First-principles data

Formula  Functional  Interface energy per unit area [J m-2]
Ti2Ga/6H-SiC(0001)  r2SCAN  1.00
Pt3Zn on diamond(001)  r2SCAN  4.41
FeZn13/InGaP2(001)  r2SCAN  0.52
ZrSi2/β-Ga2O3(001)  r2SCAN  -0.61